Computed values

We ran r2SCAN on rhombohedral BaBi2Sc2Se7 [R32] and found that its formation energy per atom is -1.16 eV/atom.